Task: estimate the r2SCAN+rVV10 result for Sr3LaY2Te6 (#12).
Answer: occupation n_5p per Te atom 4.9 and normalized first moment of the occupied Te 5p projected density of states about E_F -4.07 eV

Q: What does r2SCAN+U give for CuCrO2 (R-3m)?
A: The occupation n_3d per Cu atom is 9.6, the normalized first moment of the occupied Cu 3d projected density of states about the VBM is -1.59 eV, the occupation n_3d per Cr atom is 4.1, the normalized first moment of the occupied Cr 3d projected density of states about the VBM is -3.00 eV, the occupation n_2p per O atom is 5.1 and the normalized first moment of the occupied O 2p projected density of states about the VBM is -4.89 eV.

Task: estimate the DFT-r2SCAN result for La2NiZn5 (Cmcm).
Answer: occupation n_3d per Zn atom 10 and normalized first moment of the occupied Zn 3d projected density of states about E_F -7.35 eV

Task: estimate the DFT-r2SCAN result for Y5AuZn2 (I4/mcm).
Answer: occupation n_4d per Y atom 2.2, normalized first moment of the occupied Y 4d projected density of states about E_F -1.37 eV, occupation n_5d per Au atom 9.5, normalized first moment of the occupied Au 5d projected density of states about E_F -4.94 eV, occupation n_3d per Zn atom 9.9 and normalized first moment of the occupied Zn 3d projected density of states about E_F -7.21 eV

Task: estimate the r2SCAN+rVV10 result for Ba2MnGaS5 (Cmc21).
Answer: occupation n_5p per Ba atom 6.0, normalized first moment of the occupied Ba 5p projected density of states about the VBM -12.40 eV, occupation n_3d per Mn atom 5.3, normalized first moment of the occupied Mn 3d projected density of states about the VBM -3.35 eV, occupation n_4s per Ga atom 1.0 and normalized first moment of the occupied Ga 4s projected density of states about the VBM -8.25 eV

Task: estimate the r2SCAN+rVV10 result for TlTbTe2 (#166).
Answer: occupation n_6s per Tl atom 1.9, normalized first moment of the occupied Tl 6s projected density of states about the VBM -5.46 eV, occupation n_6p per Tl atom 1.0, occupation n_5d per Tb atom 1.9, occupation n_5s per Te atom 1.7 and normalized first moment of the occupied Te 5s projected density of states about the VBM -11.29 eV

Task: estimate the r2SCAN+rVV10 result for C7H9CuNO7P2 (#2).
Answer: occupation n_2p per C atom 2.8, normalized first moment of the occupied C 2p projected density of states about the VBM -5.12 eV, occupation n_3p per P atom 1.3, normalized first moment of the occupied P 3p projected density of states about the VBM -5.69 eV, occupation n_2p per O atom 5.0 and normalized first moment of the occupied O 2p projected density of states about the VBM -3.51 eV

Task: estimate the DFT-r2SCAN result for Ba6ZnIn3 (#11).
Answer: occupation n_5p per Ba atom 6.0, normalized first moment of the occupied Ba 5p projected density of states about E_F -14.40 eV, occupation n_3d per Zn atom 10, normalized first moment of the occupied Zn 3d projected density of states about E_F -7.21 eV, occupation n_5s per In atom 1.6 and normalized first moment of the occupied In 5s projected density of states about E_F -4.97 eV

Q: What does DFT-r2SCAN give for YRuB2 (Pnma)?
A: The occupation n_4d per Y atom is 2.0, the normalized first moment of the occupied Y 4d projected density of states about E_F is -2.76 eV, the occupation n_4d per Ru atom is 7.1, the normalized first moment of the occupied Ru 4d projected density of states about E_F is -2.76 eV, the occupation n_2p per B atom is 2.5 and the normalized first moment of the occupied B 2p projected density of states about E_F is -3.89 eV.

Task: estimate the DFT-r2SCAN result for CsLiMoO4 (#216).
Answer: occupation n_5p per Cs atom 6.0, normalized first moment of the occupied Cs 5p projected density of states about the VBM -6.14 eV, occupation n_4d per Mo atom 3.5, normalized first moment of the occupied Mo 4d projected density of states about the VBM -3.15 eV, occupation n_2p per O atom 4.9 and normalized first moment of the occupied O 2p projected density of states about the VBM -1.45 eV

Q: What does DFT-r2SCAN give for Sc4TaN5 (Immm)?
A: The occupation n_3d per Sc atom is 1.5, the normalized first moment of the occupied Sc 3d projected density of states about E_F is -4.13 eV, the occupation n_5d per Ta atom is 3.1, the normalized first moment of the occupied Ta 5d projected density of states about E_F is -4.62 eV, the occupation n_2p per N atom is 4.2 and the normalized first moment of the occupied N 2p projected density of states about E_F is -4.57 eV.

Q: What does r2SCAN+rVV10 give for C12H7N3OS (#9)?
A: The occupation n_2p per N atom is 3.4, the normalized first moment of the occupied N 2p projected density of states about the VBM is -3.73 eV, the occupation n_3p per S atom is 3.8 and the normalized first moment of the occupied S 3p projected density of states about the VBM is -3.09 eV.

Task: estimate the DFT-r2SCAN result for U2Pt2In (P4/mbm).
Answer: occupation n_6d per U atom 2.6, normalized first moment of the occupied U 6d projected density of states about E_F -3.16 eV, occupation n_5f per U atom 2.9, normalized first moment of the occupied U 5f projected density of states about E_F -0.76 eV, occupation n_5d per Pt atom 8.7 and normalized first moment of the occupied Pt 5d projected density of states about E_F -3.96 eV

Q: What does DFT-r2SCAN give for Zr2Ga2Al (#12)?
A: The occupation n_3p per Al atom is 2.1 and the normalized first moment of the occupied Al 3p projected density of states about E_F is -3.53 eV.

Q: What does DFT-r2SCAN give for MnAs2 (#12)?
A: The occupation n_3d per Mn atom is 5.7, the normalized first moment of the occupied Mn 3d projected density of states about E_F is -2.75 eV, the occupation n_4s per As atom is 1.8, the normalized first moment of the occupied As 4s projected density of states about E_F is -10.92 eV, the occupation n_4p per As atom is 3.5 and the normalized first moment of the occupied As 4p projected density of states about E_F is -3.65 eV.

Task: estimate the DFT-r2SCAN result for Y2Co3Ni (#166).
Answer: occupation n_4d per Y atom 2.4, normalized first moment of the occupied Y 4d projected density of states about E_F -2.40 eV, occupation n_3d per Co atom 7.8, normalized first moment of the occupied Co 3d projected density of states about E_F -2.28 eV, occupation n_3d per Ni atom 8.9 and normalized first moment of the occupied Ni 3d projected density of states about E_F -1.84 eV